Calculated properties

Ca2LaCu4Si4 (C2/m), Ag substituting for Cu (3-fold site), 1 in 12; WC; density of electronic states g(E) within roughly 0.4 eV on either side of the Fermi level: 0.453 states/eV per atom
cubic Co₄RhNb (F-43m), point defect Fe_Co, substitution level 1/16; LDA; density of electronic states g(E) within roughly 0.4 eV on either side of the Fermi level: 1.436 states/eV per atom; spin polarization around the Fermi energy: -45.24 %; net spin magnetization integrated over the cell: 21.71 Bohr magnetons; maximum local spin moment: 2.134 Bohr magnetons
trigonal Co₃YLa₇ (P3), neutral point defect V_Co, 33-atom host supercell; PBEsol; density of electronic states g(E) within roughly 0.4 eV on either side of the Fermi level: 1.251 states/eV per atom
Zr6BiSb (Pm-3), As substituting for Bi, 1 in 4; r2SCAN; density of electronic states g(E) within roughly 0.4 eV on either side of the Fermi level: 1.200 states/eV per atom
tetragonal VHf₆CN₆ (I4/mmm); PBEsol; density of electronic states g(E) within roughly 0.4 eV on either side of the Fermi level: 0.376 states/eV per atom; VRH shear modulus G: 169.8 GPa; Hill Young's modulus EH: 423.6 GPa; C11: 523.6 GPa; C12: 223.9 GPa; C13: 123.0 GPa
Mn2Rh9Cu (P4/mmm), neutral Mn-on-Cu antisite, 48-atom cell; PBEsol; density of electronic states g(E) within roughly 0.4 eV on either side of the Fermi level: 1.214 states/eV per atom; spin polarization around the Fermi energy: 28.81 %; maximum local spin moment: 2.579 Bohr magnetons
BaSrPdAg (F-43m); SOGGA; density of electronic states g(E) within roughly 0.4 eV on either side of the Fermi level: 0.513 states/eV per atom
Cu3AsS4 (P-43m), Ag substituting for Cu, 1 in 12; PBEsol; density of electronic states g(E) within roughly 0.4 eV on either side of the Fermi level: 0.391 states/eV per atom
monoclinic AlMg₂Ca₃ (P2/m), neutral point defect V_Mg (next to 8 Ca and 6 Mg), 48-atom host supercell; HSEsol; density of electronic states g(E) within roughly 0.4 eV on either side of the Fermi level: 0.572 states/eV per atom
ScFe5Ga7 (Imm2), neutral H interstitial, 26-atom cell; PBEsol (remark: doubtful: it relaxed to a cell whose proportions differ from the given one's by over 8%); density of electronic states g(E) within roughly 0.4 eV on either side of the Fermi level: 0.619 states/eV per atom; spin polarization around the Fermi energy: -21.58 %; net spin magnetization integrated over the cell: 16.53 Bohr magnetons; maximum local spin moment: 2.152 Bohr magnetons
tetragonal Pd₉Zr₂Mg (P4/mmm); HISS; density of electronic states g(E) within roughly 0.4 eV on either side of the Fermi level: 0.220 states/eV per atom
monoclinic Sn₂InTlTi₂ (Pm); r2SCAN; density of electronic states g(E) within roughly 0.4 eV on either side of the Fermi level: 0.538 states/eV per atom
tetragonal SnCuPd₂ (P4/mmm), neutral point defect V_Cu, 32-atom host supercell; HSE06; density of electronic states g(E) within roughly 0.4 eV on either side of the Fermi level: 0.278 states/eV per atom
Zr6AuSn2 (P31m), neutral Sn-on-Zr antisite (4-fold site), 27-atom cell; r2SCAN; density of electronic states g(E) within roughly 0.4 eV on either side of the Fermi level: 0.784 states/eV per atom
tetragonal AlNiHf₄ (I422), point defect Zn_Al, substitution level 1/4; PBEsol; density of electronic states g(E) within roughly 0.4 eV on either side of the Fermi level: 1.135 states/eV per atom
orthorhombic Co₃MoTi₂Si₃ (Amm2); PBEsol; density of electronic states g(E) within roughly 0.4 eV on either side of the Fermi level: 0.790 states/eV per atom
Ta3PbS6 (P63/mcm); HSE06; density of electronic states g(E) within roughly 0.4 eV on either side of the Fermi level: 0.240 states/eV per atom
Sr2MgIn2 (P4/mbm), Zn substituting for In, 1 in 12; r2SCAN+D3(BJ)+SOC (remark: doubtful); density of electronic states g(E) within roughly 0.4 eV on either side of the Fermi level: 0.745 states/eV per atom
tetragonal CuRuNb (I4mm); rev-vdW-DF2; density of electronic states g(E) within roughly 0.4 eV on either side of the Fermi level: 0.720 states/eV per atom
cubic AgPtNb₆ (Pm-3), point defect Au_Ag, substitution level 1/4; HSE06; density of electronic states g(E) within roughly 0.4 eV on either side of the Fermi level: 0.847 states/eV per atom
tetragonal PbPt₅P (P4/mmm); r2SCAN+SOC; density of electronic states g(E) within roughly 0.4 eV on either side of the Fermi level: 0.364 states/eV per atom
cubic PtIrSi (F-43m); rev-vdW-DF2; density of electronic states g(E) within roughly 0.4 eV on either side of the Fermi level: 0.323 states/eV per atom
YMn2Si2 (I4/mmm); AM05; density of electronic states g(E) within roughly 0.4 eV on either side of the Fermi level: 0.638 states/eV per atom; spin polarization around the Fermi energy: -8.34 %; maximum local spin moment: 1.775 Bohr magnetons; vs measured: ordered moment 2.4 μB (for Mn)
trigonal ZnAg₄Sr (P3m1); r2SCAN+SOC; density of electronic states g(E) within roughly 0.4 eV on either side of the Fermi level: 0.381 states/eV per atom
monoclinic Sn₂ZrTeSSe₄ (Cm); vdW-DF2; density of electronic states g(E) within roughly 0.4 eV on either side of the Fermi level: 0.208 states/eV per atom
orthorhombic ZnNiRuHf (Pmmm); HSE06; density of electronic states g(E) within roughly 0.4 eV on either side of the Fermi level: 0.182 states/eV per atom; VRH shear modulus G: 82.47 GPa; Hill Young's modulus EH: 214.7 GPa; isotropic Poisson ratio (VRH): 0.302
Chevrel phase Mo₆CaS₈, point defect P_S (next to 1 Ca and 3 Mo), substitution level 1/16; GFN1-xTB (tight binding); density of electronic states g(E) within roughly 0.4 eV on either side of the Fermi level: 0.740 states/eV per atom
cubic Ru₃ZrC (Pm-3m); r2SCAN-L; density of electronic states g(E) within roughly 0.4 eV on either side of the Fermi level: 0.346 states/eV per atom
rhombohedral ScLa₂ (R32), point defect Sr_La (next to 6 La and 6 Sc), substitution level 1/16; HISS; density of electronic states g(E) within roughly 0.4 eV on either side of the Fermi level: 1.248 states/eV per atom
triclinic MoW₃V₃ (P-1), point defect Re_Mo, substitution level 1/4; BEEF-vdW; density of electronic states g(E) within roughly 0.4 eV on either side of the Fermi level: 0.714 states/eV per atom
Ca4AuAg2 (R-3m), Pt substituting for Ag, 1 in 8; HSE06; density of electronic states g(E) within roughly 0.4 eV on either side of the Fermi level: 0.559 states/eV per atom
cubic GaNi₄Zr (F-43m); r2SCAN+SOC; density of electronic states g(E) within roughly 0.4 eV on either side of the Fermi level: 0.794 states/eV per atom